Computed values

Compound & Symmetry & System & Method & Result \\
\hline
phosphorus(III) iodide (PI3) & - & two-dimensional (2D) nanosheet & PBE & average nearest-neighbor distance 2.805 Å; thickness d from the bottommost to the topmost atom 3.250 Å; a-axis length 7.097 Å; avg. NN distance at the P site (6 neighbors) 2.805 Å \\
corrosive sublimate (HgCl2) & - & two-dimensional (2D) nanosheet & PBEsol & average nearest-neighbor distance 2.512 Å; thickness d from the bottommost to the topmost atom 3.080 Å; a-axis length 3.971 Å; avg. NN distance at the Cl site (2 neighbors) 2.512 Å \\
AlIn3N4 & Cm, No. 8 & -2.25% equibiaxial strain in (010), other strain components zero & r2SCAN & average nearest-neighbor distance 1.992 Å; shortest N nearest-neighbour distance 1.876 Å; longest center-to-vertex distance in the N coordination polyhedron 2.188 Å \\
Sb2SSeTe & - & sheet, +1.5% biaxial strain in its plane & PBE & average nearest-neighbor distance 2.892 Å; thickness d from the bottommost to the topmost atom 6.778 Å; shortest Te nearest-neighbour distance 2.995 Å; longest center-to-vertex distance in the Te coordination polyhedron 2.995 Å \\
Sb2S3 & R-3m & +2.4% biaxial strain in the (0001) plane, other dimensions held & PBE+D3(BJ) & average nearest-neighbor distance 2.730 Å; shortest Sb nearest-neighbour distance 2.688 Å; longest center-to-vertex distance in the Sb coordination polyhedron 2.897 Å \\
MgSnAs2 & I-42d & on the lattice of MgGeAs2 & r2SCAN & average nearest-neighbor distance 2.516 Å; avg. NN distance at the Sn site (4 neighbors) 2.536 Å \\
Zr3Ta3Al2C4 & P3m1, No. 156 & in the unit cell of Ti3Ta3Al2C4 & r2SCAN & average nearest-neighbor distance 2.283 Å; avg. NN distance at the Zr site (3 neighbors) 2.198 Å \\
tungsten(IV) sulfide (WS2) & - & two-dimensional (2D) nanosheet & PBE & average nearest-neighbor distance 2.434 Å; thickness d from the bottommost to the topmost atom 3.157 Å; a-axis length 3.209 Å; avg. NN distance at the W site (6 neighbors) 2.434 Å \\
Co3NiSi8 & R-3m, No. 166 & -3% [1-100] uniaxial strain, lateral dimensions fixed & PBE & average nearest-neighbor distance 2.278 Å; shortest Co nearest-neighbour distance 2.265 Å; longest center-to-vertex distance in the Co coordination polyhedron 2.324 Å \\
PbZrO3 & Pm-3m & on the lattice of PbTiO3 & PBE & average nearest-neighbor distance 2.149 Å; avg. NN distance at the Zr site (6 neighbors) 1.984 Å \\
calcite-type strontium carbonate & R-3c, No. 167 & +3% [1-100] uniaxial strain, lateral dimensions fixed & r2SCAN & average nearest-neighbor distance 1.544 Å; shortest C nearest-neighbour distance 1.295 Å; longest center-to-vertex distance in the C coordination polyhedron 1.295 Å \\
Mg3ZnO4 & R-3m, No. 166 & -3% equibiaxial strain in (0001), other strain components zero & PBE & average nearest-neighbor distance 2.083 Å; shortest O nearest-neighbour distance 2.070 Å; longest center-to-vertex distance in the O coordination polyhedron 2.129 Å \\
TiSeTe & - & two-dimensional (2D) nanosheet & PBEsol & average nearest-neighbor distance 2.613 Å; thickness d from the bottommost to the topmost atom 3.382 Å; a-axis length 3.543 Å; avg. NN distance at the Ti site (6 neighbors) 2.659 Å \\
WHfTe4 & - & two-dimensional (2D) nanosheet & r2SCAN & average nearest-neighbor distance 2.786 Å; thickness d from the bottommost to the topmost atom 3.625 Å; a-axis length 3.763 Å; unit cell dimension b 6.498 Å; avg. NN distance at the Hf site (8 neighbors) 3.071 Å \\
Fe3Co2Pt & Imma & +1% biaxial strain in the (001) plane, other dimensions held & PBE & average nearest-neighbor distance 2.489 Å; shortest Co nearest-neighbour distance 2.456 Å; longest center-to-vertex distance in the Co coordination polyhedron 2.833 Å \\
zirconium disulphide (ZrS2) & - & two-dimensional (2D) nanosheet & PBEsol & average nearest-neighbor distance 2.568 Å; thickness d from the bottommost to the topmost atom 3.134 Å; a-axis length 3.524 Å; avg. NN distance at the S site (3 neighbors) 2.568 Å \\
GaNbC2 & P6_3mc, No. 186 & in the unit cell of GaVC2 & PBE & average nearest-neighbor distance 1.973 Å; avg. NN distance at the Nb site (4 neighbors) 2.006 Å \\
YCrAsS & P4/nmm & on the lattice of LaCrAsS & PBEsol & average nearest-neighbor distance 2.588 Å; avg. NN distance at the Y site (4 neighbors) 2.683 Å \\
Sc4O3Se3 & P2/m, No. 10 & in the unit cell of Sc4O3S3 & PBE & average nearest-neighbor distance 2.281 Å; d_avg (Se site to first-shell neighbours) 2.802 Å \\
Al2SeS & P-6m2, No. 187 & in the unit cell of Ga2SeS & PBE+D3(BJ) & average nearest-neighbor distance 2.399 Å; avg. NN distance at the Al site (4 neighbors) 2.439 Å \\
ZrSi3O8 & Cmmm, No. 65 & in the unit cell of GeSi3O8 & PBEsol & average nearest-neighbor distance 1.778 Å; avg. NN distance at the Zr site (6 neighbors) 1.975 Å \\
cadmium aluminum oxide (CdAl2O4) & Fd-3m, No. 227 & in the unit cell of ZnAl2O4 & r2SCAN & average nearest-neighbor distance 1.895 Å; avg. NN distance at the Cd site (4 neighbors) 2.029 Å \\
SnGeSi2O8 & P2/m, No. 10 & +1.5% equibiaxial strain in (001), other strain components zero & PBEsol & average nearest-neighbor distance 1.848 Å; shortest Ge nearest-neighbour distance 1.913 Å; longest center-to-vertex distance in the Ge coordination polyhedron 1.939 Å \\
Sc5AlN6 & C2/m & +3% biaxial strain in the (001) plane, other dimensions held & PBE & average nearest-neighbor distance 2.240 Å; shortest Al nearest-neighbour distance 2.206 Å; longest center-to-vertex distance in the Al coordination polyhedron 2.239 Å \\